Calculated properties

- Rh3Se8–InGaAs2(001) interface: r2SCAN with HSE06 band edges (remark: this method failed its lab check) Schottky barrier to the conduction band -0.27 eV, Schottky barrier to the valence band 0.79 eV
- P4/mbm Hf3Ge2(100) on P42/nmc ZrO2(001): r2SCAN+rVV10 with HSE06 band edges (remark: this method failed a lab check: a barrier's change between two metals on one substrate) Schottky barrier to the conduction band 1.10 eV, Schottky barrier to the valence band 4.59 eV
- P4/nmm Ta2Se(001) on C2/m In2Ge2O7(010): r2SCAN+rVV10 with HSE06 band edges (remark: this method failed a lab check: a barrier's change between two metals on one substrate) Schottky barrier to the conduction band 0.34 eV, Schottky barrier to the valence band 3.53 eV
- germanium replacing silicon at the interface between Y3Si5(0001) and Si(111), impurity sheet density 1.3×10¹⁴ cm⁻²: hybrid DFT (HSE06) (remark: an idealized interface; the same calculation in r2SCAN failed its lab check) electron barrier height 0.18 eV, hole Schottky barrier height 0.97 eV
- Cu(111) deposited on BaO(110): r2SCAN+rVV10 with HSE06 band edges Schottky barrier to the conduction band 1.15 eV
- Pm-3m LaMg(111) on a Pnma SrZnO2(001) substrate: r2SCAN+rVV10 with HSE06 band edges (remark: this method failed a lab check: a barrier's change between two metals on one substrate) Schottky barrier to the conduction band 0.46 eV, Schottky barrier to the valence band 3.40 eV
- NiSb–AlGaN2(10-10) interface: r2SCAN with HSE06 band edges (remark: this method failed its lab check) Schottky barrier to the conduction band 2.23 eV, Schottky barrier to the valence band 1.95 eV
- Cmcm Pd3S(001) on P-6m2 GaSe(0001): r2SCAN+rVV10 with HSE06 band edges (remark: this method failed a lab check: a barrier's change between two metals on one substrate) Schottky barrier to the conduction band 0.76 eV, Schottky barrier to the valence band 1.02 eV
- Ti2Pd–diamond(110) interface: r2SCAN with HSE06 band edges (remark: this method failed its lab check) Schottky barrier to the conduction band 4.27 eV, Schottky barrier to the valence band 1.02 eV
- Ru–6H-SiC(0001) interface: r2SCAN with HSE06 band edges (remark: this method failed its lab check) Schottky barrier to the conduction band 1.68 eV, Schottky barrier to the valence band 1.23 eV
- AuZn–GaN(000-1) interface: r2SCAN with HSE06 band edges (remark: this method failed its lab check) Schottky barrier to the conduction band 1.79 eV, Schottky barrier to the valence band 1.36 eV
- Pt impurity at the Ni site of the NiSi(001)/Si(001) heterointerface, impurity sheet density 1.12×10¹⁴ cm⁻²: hybrid DFT (HSE06) (remark: an idealized interface; the same calculation in r2SCAN failed its lab check) electron barrier height 0.89 eV, hole Schottky barrier height 0.26 eV
- Pt(111) on SrMoO4(001) (scheelite structure): r2SCAN+rVV10 with HSE06 band edges Schottky barrier to the conduction band 1.55 eV
- P4/mmm Sr2Nb5O9(001) on a Pn-3m Cu2O(110) substrate: r2SCAN+rVV10 with HSE06 band edges (remark: this method failed a lab check: a barrier's change between two metals on one substrate) Schottky barrier to the conduction band 0.31 eV, Schottky barrier to the valence band 1.64 eV
- amorphous Ta0.8Si0.2O2.06N0.23 on Si3Ge: r2SCAN with hybrid band edges (remark: a learned potential made the glass; this method failed its lab check) ΔE_c (Ta0.8Si0.2O2.06N0.23 relative to Si3Ge) 0.597 eV, ΔE_v (barrier for holes) 3.68 eV
- ZrC–SiGe(110) interface: r2SCAN with HSE06 band edges (remark: this method failed its lab check) Schottky barrier to the conduction band 0.66 eV, Schottky barrier to the valence band 0.37 eV